Computed values

r²SCAN gives the lithium silver chloride LiAgCl3 in R3c, no. 161 an electronic DOS in a window of about ±0.2 eV centered on the Fermi energy of 0.522 states/eV per atom.
PBEsol gives calcite-type VBO3 in R-3c, no. 167 (+2.4% biaxial strain in the (0001) plane, other dimensions held) a calculated band gap of 0.00 eV.
PBE predicts that a 2D sheet of magnesium carbide MgC12 (on the lattice of CdC12) has an electronic DOS in a window of about ±0.2 eV centered on the Fermi energy of 0.070 states/eV per atom.
mBJ gives the silver bismuth gallium oxide Ag2BiGaO4 in P-3m1, no. 164 a hole effective mass (harmonic mean over directions) of 1.905 m0.
r²SCAN gives ordered Zr0.25Ti0.75Si2 in Amm2, no. 38 (+0.75% uniaxial strain along [100]) a V/N of 14.9 Å^3/atom.
GLLB-SC predicts that Ca2OS in P-4m2, no. 115 has a hole effective mass (harmonic mean over directions) of 0.740 m0.
PBE predicts that Ge has a theoretical density of 5.053 g/cm³, an average nearest-neighbor distance of 2.494 Å, a lattice parameter a of 5.759 Å and an average of the 4 shortest interatomic distances from the Ge site of 2.494 Å. Experiment gives it a density of 5.32 g/cm³ (fcc, 293 K) and a = 5.657 Å (diamond, 300 K).
PBEsol predicts that ordered Zr0.5Ti0.5Sn in Pmn2_1, no. 31 (-1.5% biaxial strain in the (010) plane) has a V/N of 20.8 Å^3/atom.